[DFT (r2SCAN)] m-HfO2, titanium interstitial, charge state +2 (remark: the ground state's spin is unsure): Hf Bader charge averaged over 2 atoms located 3.3 Å from the center of the defect = 2.64 e, atoms-in-molecules (AIM) charge of one oxygen atom 3.4 Å from the defect's center = -1.36 e